DFT results

TASK run on YHSe2, neutral Y vacancy in a sheet, 32-atom cell (remark: doubtful) finished: ionization potential = 5.26 eV
MACE-MPA-0+D3(BJ) (machine-learned potential) run on bismuth(III) phosphate (100) [Cmcm], 7.0 Å slab finished: surface energy σ = 0.63 J/m^2
HSE06 run on D011 nickel trialuminide, gallium on the nickel site, 1 out of 8 finished: substitution energy = 2.41 eV
optB88-vdW run on Al₅NiHf [P4/mmm], titanium on the hafnium site, 1 out of 4 (remark: doubtful: it includes the strain energy of another functional's geometry) finished: substitution energy = 0.06 eV
r2SCAN run on Ni3Si4 [R-3m] finished: cell parameter a = 3.616 angstrom, unit-cell parameter c = 23.68 angstrom, crystallographic density D_x = 5.359 g cm⁻³, mean nearest-neighbour (NN) spacing = 2.314 angstrom, min. internuclear distance = 2.264 angstrom
PBEsol run on Ti₄MgN₅ (001) [Immm], 22.4 Å slab finished: density of states within about 0.2 eV of the Fermi energy = 0.375 states/eV per atom
PBEsol run on Ag₂AuSiSe₄ (100) [I4̄2m], 5.8 Å slab finished: surface energy σ = 0.35 J/m^2
PBEsol run on Au₄Y₂Mg₃ (101̄0) [P3̄m1], 16.4 Å slab finished: calculated band gap = 0.00 eV
LDA run on yttrium indate [P6₃cm], lead on the indium site, 1 out of 6 (remark: doubtful) finished: total magnetic moment per cell = 0.000 Bohr magnetons, highest spin moment of any atom = 0.000 Bohr magnetons
optB88-vdW run on In₃Au₃Ni₃Pd [P3m1], neutral nickel vacancy (next to 5 Au, 3 In and 3 Ni), relative to the pure elements, supercell of 30 atoms (remark: doubtful: it includes the strain energy of another functional's geometry) finished: E_form = 0.29 eV
rev-vdW-DF2 run on TaZrHfSe₆ [R3], sheet, 2-layer slab finished: density of states within about 0.2 eV of the Fermi energy = 0.403 states/eV per atom
PBEsol run on MgRbH₂F [P4/mmm], neutral magnesium interstitial, relative to the pure elements, supercell of 40 atoms finished: E_form = 5.15 eV
r2SCAN run on ZnBi2O6 [P-31m], (11-20) surface, 10.9 Å film finished: surface energy σ = 0.98 J/m^2
optPBE-vdW run on Ni₂Ca₃Sr₅S₁₂ [R32] finished: reciprocal of the direction-averaged inverse hole effective mass = 0.775 m₀
PET-OMat-S (machine-learned potential) run on ZrCo4P2 [P42/mnm] finished: atomic volume = 12.0 Å3/atom
rVV10 run on ZrNbSe2Te2 [P2/m], Cl substituting for Te, 1 in 8 finished: substitution energy = -1.65 eV
PBEsol run on VAgSrTe₃ (010) [P2₁/m], 8.4 Å slab finished: CBM depth below vacuum = 4.10 eV
r2SCAN+rVV10 run on MgVRu2 [P4/mmm], neutral Mg-on-V antisite, 32-atom cell, from the pure elements finished: E_form = 2.22 eV
HSE06 run on GaAgSc [P6₃/mmc], tantalum on the scandium site, 1 out of 12 finished: substitution energy = 1.47 eV
PBEsol run on aluminium niobate [I4₁md], cadmium on the aluminum site, 1 out of 6 (remark: doubtful: the moment doesn't fit the electron count, so bands are partly filled on this k-mesh) finished: total magnetic moment per cell = 0.726 Bohr magnetons, highest spin moment of any atom = 0.196 Bohr magnetons
vdW-DF3-opt1 run on Pb₃La₅Sb [P6₃/mcm] finished: density of states within about 0.4 eV of the Fermi energy = 0.871 states/eV per atom
PBEsol run on NbTaHf₂Ge₂ (001) [Immm], 22.0 Å slab finished: vacuum work function = 3.29 eV
r2SCAN+rVV10 run on γ-InSe [R3m], Si substituting for Se (site 2 of 2), 1 in 14 finished: cell parameter a = 4.064 angstrom, unit-cell parameter c = 24.73 angstrom, ⟨d⟩ from the doped site to its 3 NNs = 2.545 angstrom, relative variation of the volume per atom = -0.056 %
r2SCAN run on Au₆LuY [Pmm2] finished: ΔE_f = -0.76 eV/atom
r2SCAN run on Y12Ni6Sn [Im-3], neutral Sn-on-Ni antisite, 38-atom cell, from the pure elements finished: E_form = -0.24 eV
PBEsol+DMFT run on Al₄MoTi [Imma] finished: calculated band gap = 0.00 eV
PBEsol run on HfGa2 [Cmmm], neutral Hf-on-Ga antisite (site 3 of 3), 36-atom cell finished: density of states within about 0.4 eV of the Fermi energy = 0.403 states/eV per atom
r2SCAN run on VScF₆ [Fm3̄m] finished: highest spin moment of any atom = 1.650 Bohr magnetons
r2SCAN run on Pt₅Mo (101̄0) [P6̄2m], 12.4 Å slab finished: calculated band gap = 0.00 eV
vdW-DF2 run on ZrTa2Pt2Se10 [P3m1], neutral Ta vacancy (site 2 of 2), 45-atom cell finished: density of states within about 0.4 eV of the Fermi energy = 0.332 states/eV per atom
PBEsol run on NiPd₄Mg₅ [P4/mmm] finished: atomic volume = 15.1 Å3/atom
PBEsol run on LuH2O2Cl [Pnma], N substituting for O (site 2 of 2), 6.25% N (remark: doubtful: the result may have an error that comes from the set-up or the analysis) finished: highest spin moment of any atom = 0.232 Bohr magnetons